Calculated properties

Compound, Space group, Method, Remark, Result, measured
MgMnCo4, #216, r2SCAN, -, largest local moment 3.81 μ_B; μ_0M_s 1.64 T; magnitude of the spin polarization at the Fermi level 58 %; energetic preference for ferromagnetism over the lowest-lying alternative ordering 155 meV per magnetic atom, -
ZnV3O8, #45, "PBEsol+DMFT at 600 K, paramagnetic", -, "max. local √⟨m_z²⟩ (DMFT) 1.61 μ_B; largest persistent on-site moment along one axis in the paramagnetic DMFT solution 0.98 μ_B; Eg (DMFT, paramagnetic) 0.91 eV", -
FeNiSb4, #14, r2SCAN, -, volume per atom 20.9 A^3/atom, -
V2Si2O7, #2, DFT (HSE06), -, bandgap of the HSE06 calculation used as input to G0W0 3.27 eV, -
MgTe, #225, HSE06, -, calculated bandgap energy 1.08 eV, MgTe (phase not stated): band gap = 3.49 eV
SrMnF5, #15, G0W0 from HSE06, -, "smallest direct QP gap between same-spin bands from one-shot GW on HSE06 6.68 eV; splitting between majority- and minority-spin conduction band edges in HSE06-based G0W0 0.00 eV; bandgap from single-shot GW on top of HSE06 6.57 eV; VBM spin splitting (G0W0, HSE06 starting point) 0.00 eV", -
Mn6Co6Ga3Ge, #166, r2SCAN, the magnetic order is undecided, largest local moment 3.35 μ_B; μ_0M_s 0.72 T; magnitude of the spin polarization at the Fermi level 40 %; energetic preference for ferromagnetism over the lowest-lying alternative ordering -86.1 meV per magnetic atom, -
Ti2GeC MAX phase, -, r2SCAN, -, E_form -0.89 eV per atom, -
Ca2Pb2CuFeO6, Pnc2, r2SCAN+U, -, largest local moment 3.86 μ_B; μ_0M_s 0.00 T; energetic preference for ferromagnetism over the lowest-lying alternative ordering -218 meV per magnetic atom, -
La3MnFeSe7, #173, r2SCAN, -, shear modulus 23 GPa; Young's modulus E 60 GPa, -
FeCo3Al2 (110) surface, #123, r2SCAN, -, surface formation energy 2.36 J/m^2, -
Mg2TeSe, R3m, "diffusion Monte Carlo on cohesion (with LDA's fixed nodes, against r2SCAN)", -, DMC correction to the cohesive energy 0.02 eV per atom, -